{"formula": "ScAuGe", "sg": "P63mc", "case": "-1% biaxial strain in the (0001) plane", "xc": "PBEsol", "strain normal to the (0001) plane [%]": 0.802}